DFT results

DFT (r2SCAN) gives Sc2MgZnGa2 [P-6m2] a CIELAB lightness of 75, a CIELAB red-green coordinate a* of 2, a CIE 1976 b* coordinate of 9 and a colour coordinate C* (CIELAB) of 9.